Computed values

intermetallic AuSnBi (F-43m) by PBEsol -> DOS within ~0.4 eV of EF 0.388 states/eV per atom
intermetallic Mg3Zn2Sn (P4/mmm), Mg_Sn× center, 54-atom cell by HSEsol -> DOS within ~0.4 eV of EF 0.310 states/eV per atom
Mo3Al2C (P4132), Sn substituting for Al, 1 in 16 by SCAN+rVV10 (remark: doubtful: the cells may differ in a second way, such as a distortion that only some of them made, so their differences needn't come from the stated change) -> DOS within ~0.4 eV of EF 0.611 states/eV per atom
Ba2Au5Ag5 (Pmmm), Cs substituting for Ba (next to 12 Ag and 6 Au), 1 in 4 by PBEsol -> DOS within ~0.4 eV of EF 0.369 states/eV per atom
PdCuZn2 (Fm-3m), neutral Zn-on-Cu antisite, 32-atom cell by r2SCAN -> DOS within ~0.4 eV of EF 0.283 states/eV per atom
Nb4NiCu3 (Pmm2) by PBEsol -> DOS within ~0.4 eV of EF 0.713 states/eV per atom
yttrium platinum palladium boride (Y2Pt2Pd4B) (I4/mmm), H_i× center, 36-atom cell by r²SCAN+rVV10 -> DOS within ~0.4 eV of EF 0.357 states/eV per atom
Cr4SbSe8 (R-3m), S_Se center (3-fold site), 1 in 16 by LDA -> DOS within ~0.4 eV of EF 0.457 states/eV per atom, spin polarisation of the electronic states near the Fermi level 88.20 %, total magnetization of the cell 22.12 Bohr magnetons, largest local spin magnetic moment μ_spin 3.379 Bohr magnetons